Relaxed structures from a DFT study of these cases:
- an O vacancy with 2 La in place of 2 Hf beside it near the interface of amorphous HfO2 on amorphous InGaZnO4
- an O vacancy near the interface of amorphous HfO2 on amorphous InGaZnO4

They can include metastable forms and reference structures, such as a clean host or a free molecule. Learned potentials proposed many of the starting structures, and made any amorphous part.

A periodic cell (Ga20Hf38In20La2O159Zn20, charge +1, net moment 1 μB), relaxed in r2SCAN:
259
Lattice="11 0 0 0 11 0 0 0 26.3517" pbc="T T T"
O 7.862 1.03 0.084
O 6.035 8.393 0.115
In 1.714 9.305 0.26
O 5.165 0.093 0.477
O 4.344 5.734 0.467
O 3.427 8.272 0.707
Ga 0.824 4.341 0.756
In 9.506 2.169 0.924
O 10.317 5.577 0.894
Zn 5.216 2.016 1.048
O 0.22 7.935 1.13
Zn 6.966 7.525 1.623
O 7.589 9.77 1.557
O 7.156 5.443 1.701
In 4.829 9.578 1.839
In 1.854 1.044 1.917
In 9.677 9.585 1.871
O 0.728 10.289 1.859
O 0.723 2.847 2.015
O 1.812 5.377 2.007
Zn 7.253 0.598 2.075
O 3.63 2.153 2.213
Ga 8.961 5.517 2.273
In 3.616 6.612 2.268
O 8.791 7.469 2.281
O 6.628 2.428 2.36
Ga 0.641 6.784 2.509
O 9.252 0.839 2.643
O 9.201 3.667 2.675
O 5.35 7.761 2.8
O 3.183 10.446 2.842
Zn 2.911 3.771 2.903
Zn 6.176 4.21 2.909
O 1.97 7.837 3.17
O 5.822 10.877 3.398
O 4.482 4.87 3.451
Ga 1.594 9.629 3.593
Zn 4.196 0.935 3.73
O 10.438 5.944 3.659
In 0.083 3.861 3.815
Zn 8.124 2.448 3.863
O 10.332 9.307 3.931
O 1.221 0.627 4.1
O 7.67 6.013 4.5
In 9.124 7.63 4.517
In 10.188 0.397 4.597
O 1.974 4.013 4.598
In 5.79 7.218 4.765
Ga 6.832 10.401 4.828
O 3.669 6.814 4.934
O 6.743 3.3 5.005
O 7.3 8.679 4.983
O 8.159 0.706 5.211
O 10.191 2.632 5.204
O 3.719 1.756 5.395
In 3.659 4.795 5.535
O 2.054 9.442 5.454
Ga 7.27 4.832 5.856
In 2.015 0.642 6.101
Zn 5.413 2.18 6.054
Ga 2.993 8.005 6.112
O 5.966 0.112 6.305
O 5.646 5.617 6.293
O 9.933 7.549 6.46
O 10.96 10.768 6.491
O 4.761 8.482 6.669
Zn 0.406 8.825 6.758
Ga 10.633 3.063 6.943
Ga 7.728 0.989 7.072
O 8.356 4.908 7.343
O 0.087 4.779 7.389
O 1.837 7.434 7.408
Ga 4.883 10.148 7.445
O 3.287 4.443 7.546
Ga 9.781 6.111 7.542
O 0.994 1.935 7.628
O 6.457 2.264 7.673
Zn 5.569 6.981 7.689
O 3.157 10.748 7.708
O 9.185 2.178 7.753
Zn 1.762 5.593 8.047
O 8.468 10.612 8.05
In 10.401 0.415 8.434
O 7.206 7.271 8.653
O 0.626 9.578 8.823
In 7.787 3.487 8.868
O 5.775 10.405 9.002
Zn 2.025 2.283 9.182
Ga 4.212 4.513 9.213
O 4.491 6.437 9.169
In 7.573 9.191 9.22
O 10.269 6.691 9.277
Ga 2.41 10.02 9.258
Zn 5.488 1.355 9.414
O 3.938 2.65 9.555
O 6.096 4.486 9.936
O 2.411 5.359 10.049
Ga 10.916 8.337 10.012
O 3.666 8.922 10.012
O 7.161 1.963 10.223
O 2.187 0.479 10.31
O 10.091 0.959 10.407
Ga 3.151 7.131 10.437
O 9.05 3.972 10.502
In 6.324 6.594 10.504
O 9.303 9.049 10.56
Ga 9.659 5.692 10.716
O 1.268 2.747 10.952
O 1.407 7.882 11.005
O 6.537 8.767 11.074
Ga 4.942 9.778 11.167
O 5.095 0.61 11.311
In 8.278 0.627 11.286
Zn 0.649 0.594 11.527
In 3.436 1.799 11.583
Zn 6.778 3.325 11.632
Ga 1.721 4.403 11.583
O 8.198 6.417 11.553
O 4.525 6.753 11.748
O 0.036 5.238 11.84
O 3.497 3.884 12.082
In 9.955 3.173 12.289
In 8.577 8.426 12.488
O 0.399 9.956 12.563
Ga 4.438 5.258 12.749
O 7.964 2.163 12.804
Ga 1.089 8.3 12.899
O 4.305 9.346 12.866
O 6.177 4.556 12.997
O 8.168 10.489 12.971
O 10.808 1.526 13.19
O 10.405 7.491 13.296
O 2.743 1.014 13.388
O 2.022 6.714 13.418
O 1.208 3.928 13.542
Zn 7.844 5.722 13.548
Zn 5.619 8.288 13.661
O 7.288 7.553 13.825
O 9.465 4.53 13.87
Zn 10.314 10.668 13.919
Hf 0.224 5.724 14.059
Zn 3.262 10.285 14.157
Hf 1.431 2.136 14.411
Hf 7.498 0.952 14.518
O 4.237 5.552 14.551
O 1.894 8.857 14.768
O 5.691 2.282 15.013
Hf 5.676 4.255 15.181
Hf 2.982 7.11 15.261
O 6.106 10.815 15.4
O 9.032 10.846 15.35
O 0.766 0.309 15.547
O 7.425 5.108 15.475
O 4.783 8.08 15.46
O 8.477 2.3 15.67
O 2.864 2.648 15.787
O 1.636 5.655 15.797
O 10.172 6.01 15.841
O 0.115 2.779 15.908
Hf 9.272 4.17 16.087
O 3.601 10.574 16.122
Hf 4.456 1.326 16.405
Hf 10.037 1.129 16.548
Hf 1.269 9.687 16.744
Hf 5.63 9.387 16.756
O 7.423 8.526 16.879
O 5.229 4.587 17.041
O 10.753 8.269 17.102
O 2.337 7.819 17.17
Hf 0.546 6.408 17.401
Hf 1.757 3.37 17.466
O 10.888 4.351 17.596
La 6.913 6.327 17.597
O 8.343 4.427 17.823
O 10.521 10.63 17.817
O 5.765 1.123 17.903
O 4.955 7.76 18.039
O 3.389 2.126 18.136
Hf 9.039 8.963 18.113
O 9.384 1.97 18.278
O 2.234 10.291 18.363
O 2.087 5.143 18.561
O 5.112 9.868 18.742
O 7.979 10.594 18.672
O 1 2.123 18.774
La 5.324 3.27 18.998
O 8.302 7.373 19.125
Hf 3.372 8.55 19.139
Hf 9.811 3.761 19.246
O 10.569 6.109 19.286
Hf 9.677 0.469 19.714
Hf 2.548 0.894 19.703
O 1.549 7.819 19.762
Hf 6.376 0.272 19.938
O 10.01 9.233 19.952
O 6.966 2.331 20.306
O 8.431 4.776 20.349
O 4.531 1.288 20.427
Hf 1.336 5.797 20.379
O 0.552 0.287 20.695
O 2.951 9.976 20.676
O 9.668 2.271 20.798
O 0.315 4.123 20.777
O 4.31 4.112 20.832
Hf 9.206 6.604 20.834
O 4.126 7.54 20.762
O 8.179 0.15 21.07
Hf 0.697 9.206 21.129
O 2.297 2.168 21.371
O 6.001 9.917 21.535
Hf 7.597 3.552 21.811
O 0.035 7.053 21.754
Hf 0.386 2.296 21.882
O 7.965 7.777 21.881
Hf 4.443 5.791 21.958
O 6.423 5.288 22.117
O 2.351 5.878 22.098
Hf 4.12 2.376 22.339
Hf 4.127 9.279 22.324
Hf 7.94 9.725 22.457
O 2.048 8.694 22.648
O 10.111 9.547 22.618
O 8.83 5.397 22.791
O 4.021 0.273 22.862
O 6.141 2.533 22.939
O 5.075 7.46 23.193
O 8.711 2.8 23.339
O 4.042 4.286 23.328
O 0.589 0.831 23.472
Hf 7.216 6.679 23.538
Hf 1.411 6.998 23.509
O 0.392 3.409 23.559
O 8.504 0.051 24.079
O 7.287 8.696 24.153
O 3.231 2.117 24.319
Hf 9.652 4.386 24.397
Hf 10.399 10.431 24.434
O 3.912 9.304 24.549
O 6.107 0.29 24.569
Hf 7.278 1.979 24.626
O 0.002 6.02 24.622
O 2.894 6.398 24.713
Hf 4.104 0.273 24.914
O 5.839 5.802 24.871
O 0.561 8.617 24.93
Hf 1.181 2.065 25.021
O 8.456 6.286 25.21
Hf 3.973 4.336 25.301
Hf 4.542 7.431 25.36
O 8.199 3.583 25.671
O 5.523 3.043 25.774
Hf 7.255 10.005 25.803
Hf 10.088 7.26 25.924
O 10.779 0.803 25.957
O 10.716 3.328 25.952
O 9.28 9.241 25.967
O 2.356 0.385 26.14
O 2.229 3.682 26.074
Zn 6.852 4.863 26.248

A periodic cell (Ga20Hf38In20La2O159Zn20, charge +3, net moment 1 μB), relaxed in r2SCAN:
259
Lattice="11 0 0 0 11 0 0 0 26.3517" pbc="T T T"
O 7.861 0.99 0.14
O 6.059 8.386 0.14
In 1.735 9.286 0.266
O 5.187 0.096 0.469
O 4.36 5.725 0.454
O 3.45 8.261 0.692
Ga 0.843 4.351 0.756
In 9.523 2.2 0.938
O 10.311 5.558 0.881
Zn 5.194 2.04 1.027
O 0.233 7.92 1.14
Zn 6.941 7.453 1.626
O 7.571 9.803 1.602
O 7.156 5.407 1.718
In 4.835 9.567 1.818
In 1.855 1.049 1.907
In 9.71 9.588 1.866
O 0.766 10.277 1.865
Zn 7.238 0.624 2.033
O 0.722 2.848 2.011
O 1.818 5.381 2.012
O 3.634 2.153 2.196
O 8.772 7.48 2.212
O 6.671 2.422 2.3
Ga 8.975 5.512 2.267
In 3.639 6.588 2.267
Ga 0.671 6.797 2.533
O 9.239 0.815 2.626
O 9.21 3.664 2.685
O 5.355 7.763 2.8
O 3.229 10.453 2.848
Zn 2.916 3.765 2.901
Zn 6.217 4.183 2.983
O 2.01 7.85 3.155
O 5.88 10.941 3.337
O 4.495 4.842 3.44
O 10.426 5.963 3.638
Ga 1.647 9.637 3.596
Zn 4.208 0.949 3.72
In 0.091 3.87 3.821
Zn 8.204 2.444 3.926
O 10.311 9.293 3.912
O 1.235 0.615 4.091
O 7.667 6.023 4.484
In 9.114 7.633 4.518
In 10.203 0.368 4.596
O 1.976 4.011 4.588
In 5.778 7.232 4.778
Ga 6.854 10.418 4.798
O 6.739 3.32 4.941
O 3.663 6.789 4.915
O 7.295 8.692 4.939
O 8.174 0.712 5.203
O 10.176 2.62 5.184
O 3.715 1.771 5.371
In 3.666 4.776 5.533
O 2.071 9.434 5.451
Ga 7.27 4.836 5.842
Zn 5.405 2.182 6.047
In 2.023 0.638 6.107
Ga 2.991 7.979 6.1
O 5.943 0.118 6.241
O 5.646 5.609 6.279
O 9.933 7.541 6.45
O 10.972 10.752 6.475
O 4.768 8.467 6.631
Zn 0.417 8.808 6.756
Ga 10.621 3.041 6.938
Ga 7.722 0.976 7.073
O 0.085 4.762 7.342
O 8.349 4.893 7.327
O 1.835 7.403 7.393
Ga 4.887 10.141 7.399
O 3.287 4.386 7.532
Ga 9.781 6.088 7.514
O 0.991 1.922 7.626
O 6.46 2.264 7.636
Zn 5.566 6.971 7.682
O 3.164 10.735 7.704
O 9.177 2.166 7.754
Zn 1.762 5.551 8.017
O 8.471 10.586 8.017
In 10.4 0.391 8.415
O 7.179 7.271 8.668
O 0.644 9.569 8.803
In 7.755 3.477 8.856
O 5.792 10.412 8.936
O 4.446 6.424 9.117
Zn 2.024 2.264 9.19
Ga 4.202 4.493 9.203
In 7.549 9.196 9.215
O 10.232 6.659 9.254
Ga 2.43 10.018 9.27
Zn 5.436 1.292 9.445
O 3.936 2.63 9.588
O 6.075 4.49 9.92
Ga 10.897 8.306 9.946
O 2.384 5.319 10.018
O 3.659 8.915 10.069
O 7.099 1.957 10.219
O 2.192 0.477 10.316
O 10.073 0.944 10.38
Ga 3.12 7.1 10.386
O 8.993 3.963 10.512
In 6.275 6.602 10.502
O 9.307 9.032 10.534
Ga 9.615 5.686 10.706
O 1.263 2.721 10.973
O 1.374 7.846 10.953
O 6.537 8.782 11.094
In 8.255 0.638 11.253
Ga 4.899 9.691 11.306
O 5.042 0.531 11.35
Zn 0.625 0.613 11.49
In 3.426 1.803 11.619
Zn 6.737 3.341 11.614
Ga 1.692 4.398 11.569
O 8.152 6.404 11.559
O 4.474 6.731 11.685
O 0.002 5.239 11.824
O 3.456 3.9 12.122
In 9.902 3.196 12.302
In 8.531 8.409 12.443
O 0.581 10.02 12.631
O 7.922 2.145 12.803
Ga 4.389 5.305 12.765
Ga 1.078 8.282 12.82
O 8.284 10.492 12.937
O 6.124 4.545 12.997
O 4.306 9.256 13.017
O 10.769 1.532 13.173
O 10.393 7.527 13.252
O 2.013 6.752 13.423
O 2.795 1.101 13.503
O 1.151 3.963 13.547
Zn 7.775 5.75 13.534
O 9.424 4.556 13.868
O 7.297 7.597 13.869
Zn 10.289 10.638 13.859
Hf 0.188 5.763 14.049
Zn 5.829 8.719 14.033
Zn 3.112 10.276 14.105
Hf 1.335 2.171 14.389
Hf 7.503 0.917 14.487
O 4.236 5.583 14.579
O 1.854 8.866 14.847
O 5.648 2.199 15.06
O 6.211 10.5 15.078
Hf 5.642 4.214 15.153
Hf 2.974 7.147 15.28
O 9.057 10.862 15.335
O 7.378 5.089 15.437
O 0.769 0.356 15.607
O 8.413 2.288 15.704
O 4.816 8.084 15.684
O 2.751 2.777 15.785
O 1.606 5.718 15.786
O 10.13 6.026 15.834
O 0.039 2.807 15.899
Hf 9.226 4.174 16.071
O 3.635 10.578 16.061
Hf 4.205 1.402 16.296
Hf 10.01 1.142 16.561
Hf 1.202 9.687 16.753
O 7.407 8.679 16.946
Hf 5.652 9.633 16.891
O 5.235 4.566 17.025
O 10.686 8.292 17.128
O 2.279 7.838 17.209
Hf 0.499 6.439 17.385
La 6.873 6.426 17.441
Hf 1.714 3.428 17.491
O 5.707 0.784 17.593
O 10.861 4.375 17.597
O 8.303 4.481 17.81
O 4.902 7.859 17.912
O 10.468 10.655 17.868
O 3.433 2.129 18.106
Hf 9.011 8.993 18.183
O 9.371 2.002 18.305
O 2.236 10.328 18.334
O 2.064 5.184 18.555
O 1.034 2.129 18.776
O 7.936 10.633 18.801
O 5.094 10.056 18.886
La 5.381 3.255 18.96
O 8.251 7.364 19.105
Hf 3.32 8.602 19.117
Hf 9.771 3.804 19.239
O 10.555 6.147 19.282
Hf 2.554 0.908 19.701
Hf 9.645 0.518 19.758
O 1.542 7.868 19.789
O 9.967 9.228 20.029
Hf 6.396 0.252 20.128
O 6.992 2.321 20.291
O 4.558 1.325 20.416
O 8.413 4.801 20.356
Hf 1.318 5.826 20.376
O 0.529 0.315 20.706
O 4.371 4.145 20.75
O 4.169 7.586 20.687
O 2.913 10.004 20.687
O 9.644 2.33 20.83
O 0.324 4.136 20.752
Hf 9.189 6.632 20.811
O 8.212 0.191 21.204
Hf 0.688 9.235 21.163
O 2.312 2.186 21.364
O 6.032 9.909 21.623
Hf 7.636 3.549 21.819
O 0.033 7.052 21.762
Hf 0.396 2.329 21.879
Hf 4.472 5.802 21.906
O 7.964 7.771 21.901
O 6.434 5.271 22.137
O 2.386 5.92 22.066
Hf 4.132 2.392 22.327
Hf 4.113 9.282 22.337
Hf 8.006 9.702 22.519
O 2.055 8.698 22.664
O 10.133 9.536 22.679
O 8.837 5.372 22.797
O 4.026 0.283 22.855
O 6.161 2.52 22.93
O 5.069 7.453 23.171
O 4.051 4.298 23.277
O 8.709 2.801 23.38
O 0.589 0.845 23.486
Hf 7.231 6.647 23.539
Hf 1.413 6.992 23.504
O 0.408 3.429 23.555
O 8.525 0.035 24.151
O 7.305 8.668 24.186
O 3.255 2.14 24.314
Hf 9.658 4.391 24.426
O 3.941 9.308 24.541
Hf 10.434 10.445 24.486
O 6.123 0.284 24.562
Hf 7.263 1.987 24.634
O 0.009 6.029 24.633
O 2.91 6.386 24.705
Hf 4.113 0.282 24.907
O 5.848 5.794 24.87
Hf 1.198 2.081 25.02
O 0.566 8.621 24.95
O 8.464 6.245 25.219
Hf 3.974 4.346 25.264
Hf 4.553 7.422 25.348
O 5.539 3.042 25.746
O 8.222 3.541 25.73
Hf 7.252 9.995 25.792
O 10.744 3.334 25.946
Hf 10.085 7.251 25.946
O 10.798 0.822 25.994
O 9.282 9.245 26.024
O 2.371 0.382 26.126
O 2.249 3.692 26.073
Zn 6.848 4.833 26.257

A periodic cell (Ga20Hf38In20La2O159Zn20, charge +4), relaxed in r2SCAN:
259
Lattice="11 0 0 0 11 0 0 0 26.3517" pbc="T T T"
O 7.817 1.029 0.128
O 6.007 8.42 0.166
In 1.685 9.309 0.28
O 5.135 0.133 0.521
O 4.352 5.753 0.483
O 3.404 8.277 0.724
Ga 0.783 4.359 0.766
In 9.483 2.195 0.948
O 10.28 5.589 0.907
Zn 5.179 2.077 1.06
O 0.181 7.952 1.146
O 7.562 9.803 1.594
O 7.132 5.458 1.721
Zn 6.94 7.539 1.658
In 1.83 1.068 1.945
In 4.792 9.585 1.855
In 9.676 9.595 1.886
O 0.722 10.3 1.888
O 0.667 2.852 2.014
O 1.79 5.386 2.02
Zn 7.209 0.622 2.06
O 3.605 2.182 2.224
Ga 8.943 5.532 2.301
In 3.609 6.615 2.291
O 8.754 7.497 2.279
O 6.627 2.435 2.361
Ga 0.635 6.805 2.525
O 9.202 0.843 2.659
O 9.174 3.683 2.7
O 5.334 7.782 2.827
Zn 2.896 3.8 2.919
O 3.188 10.475 2.877
Zn 6.195 4.22 2.962
O 1.968 7.854 3.175
O 5.848 10.926 3.398
O 4.486 4.865 3.47
Ga 1.605 9.641 3.616
Zn 4.201 0.975 3.734
O 10.413 5.972 3.661
In 0.071 3.882 3.828
Zn 8.161 2.452 3.923
O 10.305 9.31 3.944
O 1.212 0.636 4.117
O 7.663 6.013 4.5
In 10.184 0.389 4.619
O 1.96 4.023 4.613
In 9.11 7.64 4.552
In 5.777 7.222 4.792
Ga 6.83 10.411 4.849
O 3.662 6.808 4.944
O 6.746 3.304 5.023
O 7.284 8.685 4.993
O 8.161 0.704 5.244
O 10.18 2.637 5.21
O 3.732 1.784 5.404
O 2.063 9.448 5.472
In 3.657 4.788 5.557
Ga 7.277 4.845 5.877
In 2.029 0.651 6.104
Zn 5.423 2.18 6.084
Ga 2.99 7.999 6.125
O 5.975 0.097 6.348
O 5.652 5.623 6.314
O 9.921 7.553 6.492
O 10.963 10.758 6.505
O 4.761 8.464 6.705
Zn 0.405 8.815 6.772
Ga 10.647 3.062 6.95
Ga 7.744 0.978 7.1
O 0.099 4.773 7.413
O 8.372 4.903 7.358
O 1.836 7.432 7.423
Ga 4.884 10.128 7.471
O 1.01 1.931 7.64
O 3.31 4.455 7.575
Ga 9.799 6.108 7.569
O 6.461 2.246 7.718
Zn 5.573 6.969 7.727
O 3.178 10.783 7.714
O 9.197 2.171 7.761
Zn 1.773 5.591 8.064
O 8.467 10.624 8.123
In 10.423 0.415 8.436
O 7.234 7.243 8.674
O 0.62 9.563 8.843
In 7.841 3.487 8.893
O 5.785 10.381 9.058
Zn 2.078 2.234 9.18
Ga 4.235 4.499 9.245
In 7.649 9.136 9.246
Ga 2.396 10.003 9.221
O 4.565 6.399 9.252
O 10.314 6.686 9.309
Zn 5.545 1.422 9.406
O 3.973 2.642 9.565
O 3.678 8.869 9.862
O 6.151 4.441 9.972
O 2.445 5.369 10.068
Ga 10.971 8.317 10.06
O 2.258 0.425 10.341
O 7.215 1.948 10.25
O 10.167 0.975 10.411
O 9.11 3.957 10.522
In 6.39 6.527 10.528
Ga 3.189 7.13 10.46
O 9.35 9.054 10.599
Ga 9.726 5.672 10.744
Ga 4.974 9.842 10.875
O 1.412 2.701 10.99
O 1.464 7.869 11.069
O 6.511 8.731 11.101
In 8.36 0.607 11.274
O 5.135 0.66 11.254
Zn 0.697 0.529 11.513
In 3.458 1.809 11.626
Ga 1.797 4.387 11.592
O 8.268 6.421 11.568
Zn 6.818 3.328 11.676
O 4.577 6.817 11.836
O 0.101 5.187 11.868
O 3.593 3.927 12.071
In 9.998 3.164 12.322
In 8.682 8.413 12.535
O 4.296 9.52 12.611
O 0.473 9.931 12.613
O 8.058 2.157 12.797
Ga 4.454 5.301 12.839
O 6.225 4.614 13.013
Ga 1.154 8.262 12.977
O 8.253 10.487 12.973
O 10.911 1.51 13.179
Zn 5.589 8.284 13.192
O 10.466 7.443 13.303
O 2.979 1.03 13.537
O 2.101 6.678 13.549
O 1.315 3.897 13.559
Zn 7.871 5.763 13.567
O 7.229 7.595 13.746
O 9.49 4.54 13.884
Zn 10.354 10.664 13.923
Hf 0.314 5.673 14.069
Zn 3.267 10.122 14.114
Hf 1.501 2.089 14.407
Hf 7.582 0.97 14.496
O 4.293 5.528 14.658
O 5.848 2.306 14.799
O 1.88 8.813 14.825
O 4.724 8.279 14.923
Hf 5.769 4.257 15.197
O 6.122 10.844 15.346
Hf 3.114 7.125 15.44
O 9.094 10.874 15.366
O 7.455 5.212 15.53
O 0.81 0.343 15.563
O 8.532 2.326 15.713
O 2.969 2.625 15.836
O 10.265 6.022 15.815
O 0.191 2.86 15.855
O 1.723 5.5 15.942
Hf 4.545 1.21 15.994
Hf 9.263 4.236 16.094
O 3.626 10.451 16.083
Hf 10.118 1.181 16.54
Hf 5.527 9.289 16.611
Hf 1.191 9.693 16.776
O 7.314 8.433 16.893
O 5.25 4.473 17.059
O 10.617 8.292 17.105
Hf 1.787 3.733 17.183
O 2.127 7.805 17.191
O 4.569 7.54 17.279
Hf 0.461 6.476 17.455
O 10.878 4.372 17.611
O 5.365 1.223 17.722
O 8.346 4.471 17.845
La 6.752 6.295 17.785
O 10.496 10.649 17.815
Hf 8.929 8.97 18.082
O 9.666 2.017 18.336
O 2.239 10.232 18.357
O 1.342 2.086 18.502
O 2.82 2.288 18.476
O 2.079 5.244 18.556
O 7.923 10.677 18.593
O 5.154 9.65 18.672
La 5.141 3.159 18.976
Hf 3.443 8.358 18.955
O 8.247 7.393 19.15
Hf 9.782 3.848 19.285
O 10.533 6.096 19.328
Hf 9.58 0.448 19.73
O 1.526 7.827 19.745
Hf 6.234 0.09 19.888
Hf 2.551 0.634 19.859
O 9.926 9.246 19.938
O 6.881 2.296 20.197
O 4.156 6.944 20.206
O 4.489 1.144 20.385
O 8.387 4.799 20.398
Hf 1.367 5.828 20.383
O 0.527 0.254 20.643
O 0.385 4.066 20.701
O 3.053 9.781 20.656
O 9.591 2.282 20.839
O 4.271 3.939 20.912
Hf 9.164 6.633 20.88
O 8.048 0.109 21.042
Hf 0.621 9.129 21.108
O 2.256 2.047 21.407
O 5.909 9.855 21.528
Hf 7.523 3.439 21.73
O 0.021 7.085 21.75
Hf 0.35 2.3 21.894
Hf 4.438 5.731 21.883
O 7.887 7.8 21.878
O 6.408 5.228 22.136
O 2.352 5.922 22.119
Hf 4.057 2.407 22.389
Hf 4.069 9.357 22.433
Hf 7.877 9.734 22.485
O 10.025 9.549 22.618
O 1.993 8.73 22.659
O 8.852 5.51 22.808
O 3.971 0.289 22.917
O 6.089 2.472 22.919
O 4.917 7.462 23.055
O 8.621 2.843 23.341
O 3.995 4.29 23.352
O 0.53 0.838 23.48
O 0.339 3.423 23.547
Hf 7.191 6.66 23.514
Hf 1.399 7.019 23.546
O 8.447 0.043 24.105
O 7.151 8.688 24.155
O 3.17 2.128 24.351
Hf 9.6 4.405 24.391
Hf 10.358 10.432 24.441
O 6.059 0.304 24.601
Hf 7.2 2.021 24.645
O 10.97 6.038 24.63
O 3.879 9.336 24.611
O 5.791 5.861 24.849
O 2.857 6.42 24.774
O 0.524 8.636 24.947
Hf 4.059 0.321 24.985
Hf 1.122 2.078 25.035
O 8.404 6.287 25.228
Hf 3.918 4.371 25.321
Hf 4.511 7.457 25.371
O 8.148 3.599 25.688
O 5.476 3.049 25.754
Hf 7.214 10.009 25.797
O 10.669 3.35 25.948
Hf 10.049 7.26 25.939
O 10.722 0.809 25.966
O 9.221 9.235 25.976
O 2.181 3.701 26.082
O 2.307 0.404 26.174
Zn 6.839 4.943 26.239
